Simulation summary

Compound	Case	Method	Remark	Result
bare C54-TiSi2(001)	surface Ti atom (bonded to 8 Si, and to O of the adsorbate; level with the adsorbate-free surface's top heavy atom; one of 2 alike) beside intact adsorbed acetylacetone (enol), coverage 0.64 per nm²	PBEsol ΔSCF on r2SCAN+rVV10 geometries	its lab check passed, but had no case like this; the thin slab distorts; the surface is metastable, as it has a lower form; its calibration, in a metal, may not carry over	Ti 2p3/2 binding energy (referenced to the Fermi level, calibrated to one measured line) 454.01 eV
(111) face of TiN with a full O adlayer, one-third H-capped, occupying the positions of the missing next N layer	surface Ti atom (bonded to 3 O, and to O of the adsorbate; 0.6 Å above the adsorbate-free surface's top heavy atom) beside reacted O3 (split into O (on Ti) and O2 (on Ti)), areal coverage of 1.08 per square nanometer	RPBE ΔSCF on r2SCAN+rVV10 geometries	its lab check passed, but had no case like this; an idealized termination; its calibration, in a metal, may not carry over; other products may be lower	Ti 2p3/2 binding energy (referenced to the Fermi level, calibrated to one measured line) 456.02 eV
TiN(001)/m-HfO$_2$(010)/TiN(001) stack	Ti atom (bonded to 6 N at 1.90 to 2.33 Å; bonded to the added N; in the electrode's outer plane) at N on O's site (2.1 Å into the monoclinic HfO2(010) from the electrode's outer plane) in a stack	PBEsol ΔSCF on r2SCAN geometries	atoms' shifts narrowly missed their lab check; one small model of the interface; the stack has a lower, rebuilt form; includes a wider rearrangement of the stack; atoms move off their sites	Ti 2p3/2 binding energy relative to the Fermi level, calibrated to one measured line 455.94 eV; Ti 2p core-electron binding energy (CEBE) minus its mean inside the electrode without the defect 0.42 eV; Ti 2p ΔBE (initial-state part, ref. mean BE inside the electrode without the defect) 0.19 eV; total minus initial-state Ti 2p core-level shift, both measured from the mean line inside the electrode in the defect-free model 0.23 eV